* clean GaN(000-1)-(2×2) surface with Ga adatoms, neutral Zn atom on Ga's site, slab model with a 1.05 nm² lateral cell: r2SCAN+rVV10 (remark: the polar slab has an unscreened field) mean length of the Zn atom's bonds to the host (in an adatom's place) 2.06 Å, avg. Zn-host bond length (Zn in atomic layer 2) 2.11 Å, mean length of the Zn atom's bonds to the host (in the fourth atomic layer) 2.02 Å, mean bond length ⟨d(Zn–host)⟩ for Zn at a site in the 6th atomic layer 2.01 Å